Simulation summary

When N on Si's site near the interface of SiO2 on Si(001) (1.4 Å into the Si from interface 2, at a site bonded to 4 Si) is calculated with TASK (remark: one site in one model; the same calculation in HSE06 missed its lab check), the defect level (0/-1) above EV of silicon is 0.83 eV.
We ran HSE06 on O interstitial near the HfSiO₄–Si(001) interface (interface 2 (lower (001) face of Si, against HfSiO₄), 0.5 Å into the Si, coordinated by 3 Si in charge state +2 and by 2 Si in charge state -2) (remark: one site in one model; one charge is only metastable; not converged with the cell's size; its depth differs with its charge; this method missed its lab check) and found that its defect level (+2/0) above EV of silicon is -1.12 eV, its (+2/0) charge transition level below the CBM of Si is 2.24 eV, its thermodynamic transition level ε(+2/0) relative to the valence band maximum of amorphous HfSiO₄ is 2.22 eV, its separation between the amorphous HfSiO₄ conduction-band edge and the +2/0 trap level, EC − Et is 3.68 eV, its defect level (+1/0) above EV of silicon is -2.46 eV and its (+1/0) charge transition level below the CBM of Si is 3.59 eV.
When Te on Si's site near the interface of pseudomorphic Si0.75Ge0.25 on Si(001) (2.0 Å on the Si side of interface 1, site bonded to 4 Si atoms) is calculated with HSE06 (remark: one site in one model; this method missed its lab check), the defect level (+1/0) above EV of silicon is 1.00 eV and the (+1/0) charge transition level below the CBM of Si is 0.13 eV.
We ran HISS on interstitial O near the interface of HfO2 on Si(001) (0.7 Å into the Si from interface 1, the upper (001) face of Si against HfO2, bonded to 2 Si at charge 0, bonded to 1 Hf + 2 Si at charge -2) (remark: one site in one model; one charge is only metastable; not converged with the cell's size; the same calculation in HSE06 missed its lab check) and found that its defect level (0/-1) above EV of silicon is 2.89 eV.
We ran TASK on the near-interfacial Au_Si defect with H incorporated in Si₄O₅N₂-on-Si(001) (distance from interface 1 into the Si: 3.4 Å) (remark: one site in one model; not checked against measurements) and found that its defect level (0/-1) above EV of silicon is 0.59 eV.
When O_i near the interfaces of Hf₀.₅Zr₀.₅O₂ with a SiO₂ interlayer on Si(001) (1.5 Å into the amorphous SiO2 from interface 2, the first interface of SiO2 with Hf0.5Zr0.5O2, bonded to 1 O + 1 Si at charge 0, bonded to 2 Si at charge -2) is calculated with TASK (remark: one site in one model; one charge is only metastable; the defect moves or rebonds away from this site; not converged with the cell's size; its depth differs with its charge; the same calculation in HSE06 missed its lab check), the defect level (-1/-2) above EV of silicon is -2.08 eV.
When O interstitial near the Si₂N₂O–Si(001) interface (amorphous Si₂N₂O layer, 4.4 Å away from interface 1, bonded to 2 silicon atom(s) when the charge is 0 and 3 when it is -2) is calculated with TASK (remark: one site in one model; one charge is only metastable; includes a wider rearrangement of the stack; not converged with the cell's size; the same calculation in HSE06 missed its lab check), the defect level (0/-2) above EV of silicon is 1.05 eV.
When H interstitial near the Al₂O₃–Si(001) interface (0.0 Å into the amorphous Al2O3 from interface 2, the lower (001) face of Si against Al2O3, bonded to 1 Si at charge +1, bonded to 1 Si at charge -1) is calculated with HSE06 (remark: one site in one model; this method missed its lab check), the defect level (+1/-1) above EV of silicon is 0.22 eV, the (+1/-1) charge transition level below the CBM of Si is 0.90 eV, the thermodynamic transition level ε(+1/-1) relative to the valence band maximum of amorphous Al₂O₃ is 3.65 eV and the separation between the amorphous Al₂O₃ conduction-band edge and the +1/-1 trap level, EC − Et is 1.79 eV.
When a Si vacancy with added 2 H near the interface of Si3N4 on Si(001) (1.2 Å into the Si from interface 1) is calculated with HISS (remark: one site in one model; one charge is only metastable; the same calculation in HSE06 missed its lab check), the defect level (-1/-2) above EV of silicon is 1.85 eV.
We ran HSE06 on H_i near the interfaces of ZrO₂ with a SiO₂ interlayer on Si(001) (2.1 Å into a-SiO₂ from interface 2 (first SiO₂-ZrO₂ interface), bonded to 1 O for q = +1, to 1 Zr for q = -1) (remark: one site in one model; this method missed its lab check) and found that its defect level (+1/-1) above EV of silicon is 0.35 eV, its (+1/-1) charge transition level below the CBM of Si is 0.78 eV, its thermodynamic transition level ε(+1/-1) relative to the valence band maximum of amorphous SiO₂ is 3.98 eV, its separation between the amorphous SiO₂ conduction-band edge and the +1/-1 trap level, EC − Et is 3.49 eV, its thermodynamic transition level ε(+1/-1) relative to the valence band maximum of amorphous ZrO₂ is 3.44 eV and its separation between the amorphous ZrO₂ conduction-band edge and the +1/-1 trap level, EC − Et is 1.62 eV.